First-principles data

Ga4AlP3As2 (space group Imm2) | PBEsol | K0: 79 GPa
Cs2CaClI3 (space group Immm) | MACE-MPA-0 (machine-learned potential) | K0: 14 GPa
Li2ZnSiS2Te2 (space group C2) | B3LYP | K0: 36 GPa
VNbCN (space group P4/nmm) | PBEsol | K0: 307 GPa
TiTa2Mo3 (space group P4/mmm) | PBEsol | K0: 223 GPa
LiZnAs (space group P63mc) | PBEsol | K0: 63 GPa
Mo2IrSi3 (space group P4/mmm) | MACE-MPA-0 (machine-learned potential) | K0: 218 GPa
HfTiNiW3 (space group R3m) | PET-OMat-S (machine-learned potential) | K0: 197 GPa
W2TiMoSe8 (space group Pmm2) | rVV10 | K0: 49 GPa
Mg4IrPtSi2 (space group P-6m2) | PBEsol | K0: 112 GPa
BSiAsN4 (space group R3) | PET-OMat-S (machine-learned potential) | K0: 179 GPa
VNb2Rh3 (space group P4/mmm) | PBEsol | K0: 247 GPa
RuPdZn2 (space group P4/mmm) | PET-OMAD-S (machine-learned potential) | K0: 177 GPa
Li2BeZnSb2 (space group P-4m2) | PBEsol | K0: 51 GPa
Rh2AgIn (space group P4/mmm) | HSE06 | K0: 155 GPa
Ge3Sb2S6 (space group R3m) | rVV10 | K0: 33 GPa